With r²SCAN, we obtain for BaGeIrO$_6$(11$\bar{2}$0) (P$\bar{3}$1c, trigonal) a surface energy of 0.72 J m⁻².
Calculations on SrMo6Se6 (P-6) with r²SCAN+rVV10 yield a bulk elastic modulus of 50 GPa.
With r²SCAN, we obtain for ScZn$_3$N$_3$ (R$\bar{3}$m, rhombohedral) a calculated density of 5.86 g/cm3, a signed distance to the hull of all other phases (positive above) of 10 meV per atom and a cohesive energy E$_c$ of 3.89 eV/atom.
With LAK, we obtain for ScBe$_3$N$_3$ (P6$_3$/mmc, hexagonal) a cell volume per atom of 8.2 Å³/atom.
Calculations on YBO3 (P21) with r²SCAN yield a formation energy from the elements of -3.27 eV/atom.
Calculations on InZnGeN$_3$ (P2$_1$, monoclinic) with r²SCAN yield a formation energy from the elements of -0.22 eV/atom.
With r²SCAN, we obtain for HgTi2Te4 (Fd-3m) a max. atomic moment of 0.94 μB, a J$_s$ of 0.11 T, a magnitude of the spin polarization at the Fermi level of 95 % and an energy change from FM to the most stable non-FM ordering of 4 meV per magnetic atom.
With r²SCAN+U, we obtain for Rh$_3$CoO$_6$ (R3m, rhombohedral) a formation energy from the elements of -1.08 eV/atom.
Calculations on WZrSe$_4$ (Pmmn, orthorhombic) with r²SCAN+rVV10 yield a formation energy from the elements of -0.90 eV/atom.
With r²SCAN+rVV10, we obtain for SiAs$_2$Se$_5$ (C2/m, monoclinic) a calculated density of 4.68 g/cm3, a signed distance to the hull of all other phases (positive above) of 29 meV per atom and a cohesive energy E$_c$ of 3.30 eV/atom.
Calculations on the (101) surface of AgAlTe2 (I-42d) with r²SCAN yield a surface energy of 0.33 J m⁻².
With r²SCAN, we obtain for Cr$_3$MgSe$_4$ (Pm$\bar{3}$m, cubic) a formation energy from the elements of -0.88 eV/atom.
Calculations on TiTcO4 (Cmmm) with r²SCAN yield a net magnetic moment μ of 0.00 Bohr magnetons per atom.
Calculations on V$_4$La$_2$Li$_3$O$_{12}$ (Cmmm, orthorhombic) with r²SCAN yield a cell volume per atom of 10.9 Å³/atom.
Calculations on AlTi$_2$N(10$\bar{1}$1) (P6$_3$/mmc, hexagonal) with r²SCAN yield an E$_{vac}$ − E$_F$ of 4.16 eV.
Calculations on CoFeNb$_2$ (P2, monoclinic) with r²SCAN yield a calculated E$_{gap}$ of 0.00 eV.